Simulation summary

We ran r²SCAN on orthorhombic Pd2 Zn9 Zr3 (Immm) and found that its Zr 4d contribution to N(E<sub>F</sub>) in states per eV per Zr atom is 0.98, its Pd 4d contribution to N(E<sub>F</sub>) in states per eV per Pd atom is 0.15 and its Zn 3d contribution to N(E<sub>F</sub>) in states per eV per Zn atom is 0.010.
When hexagonal Ca1 Fe2 In9 (P6/mmm) is calculated with r²SCAN, the shortest Fe–In distance is 2.58 Å and the shortest Ca–In distance is 3.74 Å.